DFT results

1. YPt₄Cd [F4̄3m, #216]: r²SCAN density 15.07 g cm⁻³, decomposition energy (negative if stable) -41 meV/atom, cohesive energy Ec 5.53 eV/atom, electronic DOS g(EF) 0.33 per eV per atom